Calculated properties

We ran r2SCAN meta-GGA on LaMgGeSi in I4₁/amd and found that its interband ε2 (0.5 eV) is 44, its interband ε2 (0.75 eV) is 31, its interband ε2 (1 eV) is 27, its interband ε2 (1.25 eV) is 23, its interband ε2 (1.5 eV) is 21 and its interband ε2 (2 eV) is 21.

When Ba₂AuScO₆ in Fm-3m is calculated with r2SCAN shifted to the HSE06 gap, the onset of direct absorption at 10 per μm is 3.31 eV, the direct absorption at 589 nm is 0.00 per μm and the efficiency of an ideal solar cell 0.5 μm thick by direct absorption is 4.3 %.

We ran r2SCAN meta-GGA on Y2Ir3CuGa4 in P-4m2 and found that its bulk modulus is 140 GPa.

When KMgNiIO₆ in P312 is calculated with r2SCAN meta-GGA, the volume is 15 Å³/atom.

We ran r2SCAN meta-GGA on AgSnSbS4 in Imma and found that its calculated least direct gap is 0.74 eV and its calculated band gap with spin-orbit coupling is 0.06 eV.

We ran r2SCAN+rVV10 on La6Sb2As3Se in C2/m and found that its states at the Fermi level per eV per atom of its element (La 5d) is 0.33, its states at the Fermi level per eV per atom of its element (La 4f) is 0.042, its states at the Fermi level per eV per atom of its element (Sb 5s) is 0.001, its states at the Fermi level per eV per atom of its element (Sb 5p) is 0.073, its states at the Fermi level per eV per atom of its element (As 4s) is 0.001 and its states at the Fermi level per eV per atom of its element (As 4p) is 0.050.

When VAl in Cmmm is calculated with r2SCAN meta-GGA, the mean interband ε2 from 800 to 2500 nm is 24.

We ran r2SCAN meta-GGA on Zr₂NiIr in P2₁/m and found that its interband ε2 (0.5 eV) is 67, its interband ε2 (0.75 eV) is 54, its interband ε2 (1 eV) is 36, its interband ε2 (1.25 eV) is 30, its interband ε2 (1.5 eV) is 29 and its interband ε2 (2 eV) is 23.

When LaTi₂Pt₂ in I4/mmm is calculated with r2SCAN meta-GGA, the elastic constant (C11) is 203 GPa, the elastic constant (C12) is 91.2 GPa, the elastic constant (C13) is 100 GPa, the elastic constant (C33) is 163 GPa, the elastic constant (C44) is 31.7 GPa and the elastic constant (C66) is 44.8 GPa.

When Mg₂ScNpN₄ in P2/m is calculated with r2SCAN meta-GGA, the effective density of valence states at 300 K is 3.3e+20 per cm³, the distance to the next valence band of its spin is 0.59 eV and the distance to the valence top of the other spin is 1.00 eV.

When V₂WFe in Pmma is calculated with r2SCAN meta-GGA, the states at the Fermi level per eV per atom of its element (V 3d) is 0.75, the states at the Fermi level per eV per atom of its element (W 5d) is 0.34 and the states at the Fermi level per eV per atom of its element (Fe 3d) is 0.49.

We ran HSE06 hybrid DFT on NH₄NaPO₃F·H₂O in Pc and found that its calculated band gap is 6.9 eV.

We ran r2SCAN+U on Na₂Co(HPO₃)₂ in P2₁2₁2₁ and found that its distance to the next valence band of its spin is 0.00 eV.

We ran r2SCAN+rVV10 on Ba₆SbSe₄ in Cmcm and found that its field gradient Vzz (Sb) is -12.6 ×10²¹ V/m², its field gradient's asymmetry (Sb) is 0.65, its quadrupole coupling size (Sb) is 165 MHz and its highest NQR line (Sb) is 46.3 MHz.

When YOS in Cmce is calculated with r2SCAN meta-GGA, the mean Bader basin volume (Y) is 13.1 Å³, the mean Bader basin volume (O) is 14.2 Å³ and the mean Bader basin volume (S) is 22.5 Å³.

When Y2NiGe6 in Cmmm is calculated with r2SCAN meta-GGA, the electrons per atom (filled shells, Ge 4p) is 2.7 and the band centre from the Fermi level (filled shells, Ge 4p) is -3.33 eV.

When CsMgScI₆ in P312 is calculated with r2SCAN+rVV10, the distance to the next valence band is 0.00 eV.

When Zr2N in P42/mnm is calculated with r2SCAN meta-GGA, the quadrupole coupling size (N) is 0.087 MHz and the highest NQR line (N) is 0.082 MHz.

When TiCrGe in P-62m is calculated with r2SCAN meta-GGA, the absorption of a small sphere in water (400 to 700 nm) is 13 μm²/μm³ and the absorption of a small sphere in water (700 to 1350 nm) is 4.7 μm²/μm³.

When Y3IrO7 in P21/m is calculated with HSE06 hybrid DFT, the sizes of the largest moments within atomic spheres (Ir) is 0.89 μB and the sizes of the largest moments within atomic spheres (O) is 0.19 μB.

When MgPd₆In₅ in Cmmm is calculated with r2SCAN meta-GGA, the states at the Fermi level is 0.31 per eV per atom.

We ran r2SCAN+U on K₂UI₂Br₄ in C2/m and found that its quadrupole coupling size (I) is 195 MHz, its highest NQR line (I) is 58.2 MHz, its field gradient Vzz (Br) is 6.76 ×10²¹ V/m², its field gradient's asymmetry (Br) is 0.16, its quadrupole coupling size (Br) is 50.5 MHz and its highest NQR line (Br) is 25.4 MHz.

When Y₇Pd₂S₂ in Imm2 is calculated with r2SCAN meta-GGA, the states at the Fermi level is 0.75 per eV per atom.

When Mg₂InGe in P2₁/m is calculated with r2SCAN meta-GGA, the interband ε2 (3 eV) is 17 and the interband ε2 (5 eV) is 3.8.